Q: What does r2SCAN+rVV10 give for ordered Sr0.5Ca0.5Te (R-3m) (temperature: 300 K)?
A: The median mean free path of heat-carrying phonons is 31 nm, the median vg (heat carriers) is 1.8 km s⁻¹ and the median lifetime of the phonons responsible for heat conduction is 16 ps.